Computed values

Task: estimate the r2SCAN with HSE06 band edges result for Se vacancy in Y3CuGeSe7 in P63 (site 6c at 0.09 0.57 0.75, in the growth that favours it most) (remark: further charges may be stable).
Answer: formation energy with Fermi level in mid gap 1.28 eV